Simulation summary

triclinic Ga$_{2}$Ni$_{2}$O$_{5}$ [P$\bar{1}$] by r²SCAN+U => calculated density 6.20 g/cc
monoclinic H$_{2}$Si$_{3}$CO$_{5}$ [Cm] by r²SCAN+rVV10 => total magnetic moment per atom 0.00 μB per atom
NbCo [R-3m] by r²SCAN => cell volume per atom 14.1 Å³/atom
monoclinic Cr$_{2}$Cu$_{5}$Ga$_{3}$ [P2$_{1}$/m] by r²SCAN => largest site-resolved magnetic moment 3.02 Bohr magnetons, μ$_{0M}$ 0.00 T, absolute DOS spin polarization at E$_{F}$ 0.00 %
rhombohedral Mo$_{4}$O$_{14}$Tc [R$\bar{3}$m] by r²SCAN+U => ΔH$_{f}$ -1.86 eV atom⁻¹
trigonal CuFeGaO$_{5}$Rh [P3m1] by HSE06+D3 => cell volume per atom 10.8 Å³/atom
Hf2MoO6 [P-1] by r²SCAN+U, by a search for non-collinear orders => total magnetization from a noncollinear calculation 2.00 μB per formula unit
triclinic HLi$_{3}$O$_{5}$Te [P$\bar{1}$], (1 0 0)-oriented surface by r²SCAN => surface energy per unit area 0.44 J m⁻²